Simulation summary

formula & space group & case & functional & ∠Si–F–Sc [°] \\
\hline
4H-SiC & P6$_3$mc & complex of scandium substituting for silicon and fluorine substituting for carbon (Sc$_\text{Si}$–F$_\text{C}$), 4H polytype, charge 0, C1 but nearly Cs symmetry, atom: the defect's F, with 1 Si and 1 Sc as neighbours & r²SCAN & 139 \\